DFT results

Within HISS, a (11-20)-oriented surface of SrYPt2P2 [P-3m1, no. 164] (8.2 Å slab) (remark: doubtful: it includes the strain energy of another functional's geometry) is found to have a surface energy σ of 1.34 J/m².

Within HSE, a (110)-oriented surface of YRhGe [Pnma, no. 62] (5.4 Å slab) (remark: doubtful: it includes the strain energy of another functional's geometry) is found to have a surface energy σ of 1.69 J/m².

Within GGA-PBEsol, a (11-20)-oriented surface of InAl2NAs2 [P3m1, no. 156] (3.9 Å slab) is found to have a surface energy σ of 0.55 J/m².

A (11-20)-oriented surface of CsFeGaF6 [P312, no. 149] (5.4 Å slab) was studied in HISS (remark: doubtful: it includes the strain energy of another functional's geometry), where its surface energy σ equals 0.31 J/m².

A (001)-oriented surface of SrMg2Rh [Cmcm, no. 63] (8.0 Å slab) was studied in PET-OMAD-S (machine-learned potential), where its surface energy σ equals 0.77 J/m².

Within HISS, a (10-10)-oriented surface of InAl2C [P6_3/mmc, no. 194] (13.5 Å slab) (remark: doubtful: it includes the strain energy of another functional's geometry) is found to have a surface energy σ of 1.42 J/m².

A (001)-oriented surface of scheelite-type scandium orthovanadate [I4_1/a, no. 88] (5.3 Å slab) was studied in GGA-PBEsol, where its surface energy σ equals 0.58 J/m².

A (101)-oriented surface of SrGaAlSe4 [P4/nbm, no. 125] (7.2 Å slab) was studied in HSE, where its surface energy σ equals 0.57 J/m².

Within DFT-LDA, a (110)-oriented surface of RhAuCu2 [P4/mmm, no. 123] (5.8 Å slab) (remark: doubtful: it includes the strain energy of another functional's geometry) is found to have a surface energy σ of 2.07 J/m².

Within r²SCAN, the (10-10) surface of Hf2Pd3In [P-3m1] (8.0 Å film) is found to have a surface energy σ of 1.60 J/m².

The (11-20) surface of Rb2LiRhBr6 [P-3m1] (10.9 Å film) was studied in HSE, where its surface energy σ equals 0.14 J/m².

Within r²SCAN, a (100)-oriented surface of RuCoNi [C2/m, no. 12] (15.7 Å slab) is found to have a surface energy σ of 2.46 J/m².